[DFT-PBEsol] NiO2 [I4/m], (110) surface, 6.7 Å film: mean distance to the nearest neighbour = 1.835 Å, distance between the film's outermost nuclei = 5.742 Å, shortest distance between two atoms = 1.803 Å